First-principles data

r2SCAN+rVV10 predicts that a freestanding HfO₂ membrane with (100) faces and 6 cation layers, derived from the polar oIII polymorph (Pca2_1) (polar axis ∥ c, double-sided H₂O adsorption at 4 per 25 Å² per face) (remark: not checked against measurements) has a mean bond length of O bound to 3 cations (at the surface) of 2.12 Å, a mean Bader charge of O bound to 3 cations (at the surface) of -1.33 e, a mean bond length of OH bound to 1 cation (at the surface) of 2.14 Å, a mean Bader charge of OH bound to 1 cation (at the surface) of -0.70 e, a mean bond length of OH bound to 2 cations (at the surface) of 2.13 Å and a mean Bader charge of OH bound to 2 cations (at the surface) of -0.67 e.

r2SCAN+rVV10 predicts that a free-standing (111) film of 2 cation layers cut from polar orthorhombic (Pca21) Hf0.5Zr0.5O2 (polar axis c, Hf and Zr in alternate planes, with 4 H2O taken up on each face per 45 Å² cell) (remark: not checked against measurements) has a mean bond length of O bound to 3 cations (at the polarization's positive face) of 2.11 Å, a mean Bader charge of O bound to 3 cations (at the polarization's positive face) of -1.32 e, a mean bond length of O bound to 4 cations (at the polarization's positive face) of 2.19 Å, a mean Bader charge of O bound to 4 cations (at the polarization's positive face) of -1.35 e, a mean bond length of OH bound to 1 cation (at the polarization's positive face) of 2.12 Å and a mean Bader charge of OH bound to 1 cation (at the polarization's positive face) of -0.70 e.

r2SCAN+rVV10 gives a free-standing (-111) film of 2 cation layers cut from monoclinic (P21/c) ZrO2 (with 4 H2O taken up on each face per 44 Å² cell) (remark: not checked against measurements) a mean bond length of O bound to 3 cations (at the surface) of 2.13 Å, a mean Bader charge of O bound to 3 cations (at the surface) of -1.32 e, a mean bond length of O bound to 4 cations (at the surface) of 2.19 Å, a mean Bader charge of O bound to 4 cations (at the surface) of -1.35 e, a mean bond length of OH bound to 1 cation (at the surface) of 2.17 Å and a mean Bader charge of OH bound to 1 cation (at the surface) of -0.69 e.